Task: estimate the OFR2 result for Hf3Sb in Pm-3n (on the lattice of Ti3Sb).
Answer: near-Fermi-level density of states (DOS, window half-width ≈ 0.2 eV) 0.995 states/eV per atom

Q: What does HSE06 give for rhombohedral Al₅In₂As₄Sb₃ in R3m?
A: The cell volume per atom is 27.1 Å3/atom.

Q: What does HISS+SOC give for rhombohedral Ga₂InB₂As₅ in R3m?
A: The cell volume per atom is 19.7 Å3/atom.

Task: estimate the r²SCAN+D3(BJ) result for orthorhombic GaAlSrTe₄ in I222.
Answer: directionally averaged hole effective mass (harmonic mean) 0.315 m₀, highest zone-center phonon frequency of the computed cell 327.7 cm^-1 and ΔE_mix vs. I422 SrAl₂Te₄ and I422 SrGa₂Te₄ 1.484 meV/atom

Task: estimate the r²SCANh result for trigonal In₃Ga₅N₈ in P3m1.
Answer: calculated band gap 1.33 eV

Task: estimate the HSEsol result for GeSi9C2 in Pmm2 (+2.4% uniaxial strain along [100]).
Answer: calculated band gap 0.00 eV

Q: What does PBEsol give for CaMgGa3 in I-4m2 (remark: without LO-TO splitting)?
A: The highest Γ-point phonon frequency is 263 cm^-1.

Q: What does OFR2 give for TiGa in P4/mmm (on the lattice of TiAl) (remark: doubtful)?
A: The near-Fermi-level density of states (DOS, window half-width ≈ 0.2 eV) is 0.793 states/eV per atom.

Q: What does r2SCAN give for RbTaF6 in Fm-3m (+1% uniaxial strain along [001])?
A: The lowest ω_opt(Γ) (< 0 if imaginary) is 14.85 cm^-1, the ⟨ε∞⟩ is 1.650, the orientationally averaged refractive index in the long-wavelength limit is 1.284 and the birefringence n∥ − n⊥ relative to the optic axis is -0.001.

Q: What does PBEsol give for hexagonal CSi₃ in P6̄m2?
A: The cell volume per atom is 14.5 Å3/atom.

Q: What does PET-MAD-S 1.6 (machine-learned potential) give for Li4OBr2 in I4/mmm (+2.25% uniaxial strain along [110], other dimensions held)?
A: The lowest ω_opt(Γ) (< 0 if imaginary) is 80.11 cm^-1.

Q: What does PBEsol give for rhombohedral Cd₅SSe₃Te in R3m (P = 4 GPa)?
A: The lowest ω_opt(Γ) (< 0 if imaginary) is 14.83 cm^-1.

Task: estimate the PBEsol result for orthorhombic In₂S₂Se in Imm2.
Answer: cell volume per atom 26.6 Å3/atom

Task: estimate the mBEEF result for In3GaAl2Sb6 in Pmm2.
Answer: directionally averaged hole effective mass (harmonic mean) 0.074 m₀

Task: estimate the RPA@r²SCAN result for monoclinic Mg₂C₃ in C2/m.
Answer: formation energy from the elements 0.08 eV per atom
Experimentally, Mg2C3 (Pnnm) has a formation enthalpy of 79.5 kJ/mol (298 K).

Q: What does MVS give for orthorhombic Ag₃Rh₃Mo₂ in Amm2?
A: The calculated band gap is 0.00 eV.